crystal, space group, system, functional, calculated energy gap [eV]
In3CuCo, "P3m1, trigonal", "+3% biaxial strain in the (11-20) plane, other dimensions held", HSE, 0.00